Calculated properties

## AsGa3In2Sb4 (R3m, #160), (11-20) surface plane, film 4.4 angstroms in thickness
r2SCAN results
electron affinity: 3.76 eV

## CoInRhSc (F-43m, #216), (110) surface plane, film 11.0 angstroms in thickness
r2SCAN results
work function: 4.20 eV

## AlAu2Ti (P4/mmm, #123), (110) surface plane, film 6.5 angstroms in thickness
PBEsol+SOC results
work function: 4.48 eV

## Ca2Ga6La (P6/mmm, #191)
r2SCAN results
bulk modulus: 59 GPa

## Cd5ZnS4Se2 (P1)
r2SCAN results
lattice constant a: 4.141 Å
lattice constant b: 6.801 Å
lattice constant c: 11.02 Å

## Y2Pt4NiGa3 (C222), Cd substituting for Ga (8-fold site), 1 in 9
r2SCAN results
substitution energy: 0.88 eV

## SeTe2 (R3m, #160), two-dimensional (2D) nanosheet, 1-layer-thick film
r2SCAN+D4 results
cleavage energy: 0.29 J/m²

## PdSr2 (Pnma, #62)
r2SCAN results
formation energy: -0.42 eV per atom